First-principles data

Mn1 Ni5 in P-62m
functional: r²SCAN
real part ε1 of the complex permittivity for 633 nm light: -11
imaginary permittivity ε″ at 633 nm: 22

Ag1 La4 Ru1 in F-43m
functional: r²SCAN
real part ε1 of the complex permittivity for 633 nm light: -5.8
imaginary permittivity ε″ at 633 nm: 20

Hf1 P2 Zr1 in P-3m1
functional: r²SCAN
real part ε1 of the complex permittivity for 633 nm light: -2.5
imaginary permittivity ε″ at 633 nm: 20

La2PdGe in P21/m
functional: r²SCAN
real part ε1 of the complex permittivity for 633 nm light: 2.1
imaginary permittivity ε″ at 633 nm: 17

C6 Hf5 Sc1 in C2/m
functional: r²SCAN
real part ε1 of the complex permittivity for 633 nm light: -1.8
imaginary permittivity ε″ at 633 nm: 13

As2 Ca2 Rh3 in C2/m
functional: r²SCAN
real part ε1 of the complex permittivity for 633 nm light: -0.60
imaginary permittivity ε″ at 633 nm: 14

Al2 B1 Co2 La1 in P4/mmm
functional: r²SCAN
real part ε1 of the complex permittivity for 633 nm light: 5.7
imaginary permittivity ε″ at 633 nm: 13

Nb6PtGe in Pm-3
functional: r²SCAN
real part ε1 of the complex permittivity for 633 nm light: -8.5
imaginary permittivity ε″ at 633 nm: 38

BaNi3P3 in Pm-3n
functional: r²SCAN
real part ε1 of the complex permittivity for 633 nm light: -13
imaginary permittivity ε″ at 633 nm: 10

Al5 Ba2 Ge1 Sr3 in P-6m2
functional: r²SCAN
real part ε1 of the complex permittivity for 633 nm light: 1.9
imaginary permittivity ε″ at 633 nm: 20

Ru2 Sc3 Sn1 in P4/mmm
functional: r²SCAN
real part ε1 of the complex permittivity for 633 nm light: -1.3
imaginary permittivity ε″ at 633 nm: 20

GaZrSe in I4/mmm
functional: r²SCAN
real part ε1 of the complex permittivity for 633 nm light: 6.8
imaginary permittivity ε″ at 633 nm: 15